r2SCAN+D3(BJ) gives ZrMo2Se8 (C2/m) a density of states within about 0.4 eV of the Fermi energy of 0.504 states/eV per atom.